crystal  symmetry  system  method  remark  result  measured
SiSe$_{2}$  Fdd2, no. 43  -  r2SCAN+rVV10  -  net magnetization 0.00 μB per atom  -
Ta$_{3}$CoGe$_{2}$C  Fd-3m, no. 227  -  r²SCAN  the magnetic order is undecided  site magnetic moment (max.) 0.81 μB; spontaneous magnetization 0.11 T; absolute spin polarisation at the Fermi level 25 %; magnetic energy difference ΔE = E$_{other}$ − E$_{FM}$ (lowest-energy other order) 2.8 meV per magnetic atom  -
Pt$_{2}$SbTe$_{3}$  P-3m1, no. 164  -  LDA  -  net magnetization 0.00 μB per atom  -
Ag$_{2}$Pt$_{2}$Ti$_{2}$O$_{9}$  P-3c1, no. 165  -  r²SCAN  -  calculated E$_{g}$^dir 1.73 eV  -
LaTi3NbN5  Pmm2  -  r²SCAN  -  cell volume per atom 11.4 Å³/atom  -
tetragonal WSi$_{2}$  -  (001) facet, slab: large  RPBE  -  energy of carbon adsorption with the revised Perdew–Burke–Ernzerhof (RPBE) functional 1.48 eV; energy of oxygen adsorption with the revised Perdew–Burke–Ernzerhof (RPBE) functional -0.28 eV; carbon adsorption energy minus oxygen adsorption energy calculated with the RPBE functional 1.77 eV  -
LiAlC  R-3m  -  r²SCAN  -  net magnetization 0.00 μB per atom  -
EuBi17Sb6Se35Br  Pm  -  r2SCAN+rVV10  the magnetic order is undecided  net magnetization 0.11 μB per atom  -
Li$_{3}$Ga$_{6}$N$_{7}$  R-3m, no. 166  -  the study of doping limits (r2SCAN, against HSE06's band edges)  -  p-type doping limit above the VBM 1.68 eV; n-type doping limit below the conduction band minimum 1.06 eV; lower of the n-type and p-type doping limits 1.06 eV  -
NiAs-type PtSn  P63/mmc  -  r²SCAN  -  ρ 12.82 g/cm^3; E$_{coh}$ per atom 5.04 eV/atom; density of states at the Fermi level 0.344 per eV per atom  density 13.18 g/cm³ (niggliite, nickeline group)
BaPr2Sc2O7  P42/mnm  -  r2SCAN+rVV10  -  DOS effective mass of electrons m$_{de}$ 1.23 m₀; hole DOS mass 9.86 m₀; smallest splitting between the lowest and next conduction bands near the conduction band minimum 0.00 eV; smallest principal value of the conduction-band effective mass tensor 0.56 m₀; effective electron mass m$_{n}$* in the direction of largest mass 15.08 m₀; magnitude of the exchange splitting of the conduction band edge 0.00 eV  -
GdLuSiO$_{5}$  P2$_{1}$/c, no. 14  -  HSE  -  calculated E$_{g}$^dir 6.53 eV  -
Nb$_{7}$Ru$_{6}$B$_{8}$  Immm, no. 71  -  r²SCAN  -  elastic shear modulus 131 GPa; Young modulus 338 GPa  -
Ta$_{2}$Co$_{2}$AlGe  P-4m2, no. 115  (210) facet  r²SCAN  -  electron work function 4.26 eV  -
TiNbS  P4/nmm, no. 129  -  r²SCAN  -  cell volume per atom 17.2 Å³/atom  -
La$_{2}$LuThN$_{4}$  P2/m, no. 10  -  r²SCAN  -  cell volume per atom 16.9 Å³/atom  -